First-principles data

| crystal | space group | system | method | remark | result |
|---|---|---|---|---|---|
| gas-phase ligand exchange Ti(CH3)2Cp2 + Zn(C2H5)2 → Ti(C2H5)(CH3)Cp2 + Zn(C2H5)(CH3) | - | - | transition-state theory with Eckart tunneling on ωB97M-V//ωB97X-D3(BJ) | not checked against measurements | log10 per-collision reaction probability (HPL, 100 °C) -21.5; log10 per-collision reaction probability (HPL, 200 °C) -18.6; log10 per-collision reaction probability (HPL, 300 °C) -16.7; log10 per-collision reaction probability (HPL, 400 °C) -15.4 |
| a rearranged form of fluorinated hexagonal La2O3(0001), with F, after adsorbing 3.3 HF per nm² | - | 1.20 nm² cell | r2SCAN+rVV10 | a rebuilt layer, which a real surface needn't reach | initial mean Bader charge on lifted surface O with 1 bonds to added H -1.37 e; mean Bader charge of lifted surface O bonded to 1 H from the added atoms, after modification -1.32 e; mean bond length before surface treatment for the retained back bonds to lanthanum of a lifted surface oxygen atom binding 1 added H 2.379 Å; avg. O–La backbond length, post-modification (intact bonds only, raised surface O with 1 added H attached) 2.559 Å |
| beta-silicon carbide | - | B–B defect pair (B_Si–B_C), 3C polytype, charge +1, spin 1/2, about Cs symmetry, nucleus: Si with 3 C at 1.85 to 1.88 Å and 1 B at 1.99 Å, 1.99 Å from the atom with the most spin, mean of 2 alike | r2SCAN on HSE06 geometries | probably depends on the cell's size; the isotropic part lacks core polarization | isotropic ²⁹Si hyperfine parameter A_iso 4.04 MHz; ²⁹Si anisotropic hyperfine parameter b (with A∥ = a + 2b) -9.27 MHz |
| monoclinic P21/c Hf0.5Zr0.5O2 with uncompensated V_O on 1.56% of the O sites | - | on a (001) polar-phase template at +2% epitaxial strain, in its own energetically favored orientation, one Hf16Zr16O63 quasirandom configuration | DFT-PBEsol | not checked against measurements | film energy relative to the polar orthorhombic phase (Pca2_1) film -80.4 meV per formula unit |
| wurtzite ZnO | P63mc | N on O's site, charge +1, 2 unpaired electrons, no free-carrier scattering, 1e20 defects/cm³ | r2SCAN + T-matrix and Boltzmann transport | this method missed its lab check on dopants that give free carriers; the defect's scattering is probably a little low; leaves out scattering by the defect's spin or reorientation; the longest shear waves are probably too slow; sensitive to a small gap between the defect's levels | mean phonon relaxation rate due to defect scattering at 0.5 THz 0.18 ns⁻¹; mean phonon relaxation rate due to defect scattering at 1 THz 1.9 ns⁻¹ |
| alpha-quartz silica | P3_221, no. 154 | H–Al defect pair (H_i–Al_Si), M_tot = 1 μ_B at q = +1, M_tot = 0 μ_B at q = 0 | hybrid DFT (HSE06) | - | (+/0) charge transition level above the VBM 0.19 eV; donor ionization energy (+/0) 7.63 eV |
| layered hexagonal (held flat) AlN with Mg on 12.5% of the cation sites and Zr on 12.5% of the cation sites, with the dopants filling whole columns along c | - | Al36Mg6Zr6N48 supercell, zero stress | HSE06 on r2SCAN+rVV10 geometries | this method missed its lab check | calculated E_g (counting any defect levels) 3.04 eV |
| wurtzite GaN co-doped with Ca (12.5% of cation sites) and Ge (12.5% of cation sites) | - | unstressed, disorder represented by a single Ga36Ca6Ge6N48 quasirandom cell | hybrid DFT (HSE06) | not checked against measurements | c-axis longitudinal acoustic velocity with piezoelectric stiffening 7.56 km/s |
| polar orthorhombic (Pca21) Hf0.75Zr0.25O2 with Ba on 6.25% of the cation sites and compensating vacancies on 3.12% of the O sites | - | stress-free, one quasi-random Hf23Zr7Ba2O62 cell, single domain, axis 1 the long one and 3 along the polarization as counted from fluorite | DFT (r2SCAN) | not checked against measurements | piezoelectric stress coefficient e33 -1.38 C/m2; piezoelectric stress coefficient e31 -1.79 C/m2; piezoelectric stress coefficient e32 -1.87 C/m2; piezoelectric stress coefficient e15 -0.40 C/m2; piezoelectric stress coefficient e24 0.46 C/m2 |
| gaseous In(CF3) | - | name: (trifluoromethyl)indium | binary-encounter-Bethe (BEB) theory on G0W0 levels//ωB97X-D3(BJ) | not checked against measurements | energy of the electron-impact ionisation cross-section maximum 103 eV |
| the reaction AlI3* → AlI2* + I* on Al/Ni-terminated NiAl(110) precovered with 7.5 Cl per nm² | - | 0.94 nm² cell | harmonic transition-state theory on rev-vdW-DF2 | this method missed its lab check on clean surfaces' barriers; the saddle has no imaginary mode on a rigid slab; any barrier to entering the layer is left out; may be too fast, as any rise to the separated fragments isn't counted | log10 of the probability of reaction per impinging gas molecule at 300 °C, provided the layer does not block it 0.0 |
| amorphous Ga-Zn oxide (Ga:Zn = 1:1) | - | O atom (bonded to 2 Ga and 1 Zn; 3.52 Å from the defect) at interstitial H (charge +1; as a hydroxyl; nearest metals Zn at 2.4 Å, Zn at 2.4 Å, Zn at 2.6 Å, Ga at 2.7 Å and Zn at 2.7 Å) | DFT (r2SCAN) | such values missed their lab check; a learned potential made the glass; includes a lasting rearrangement of the glass | nuclear quadrupole coupling constant C_Q of ¹⁷O 5.92 MHz; asymmetry parameter of the nuclear quadrupole interaction 0.51 |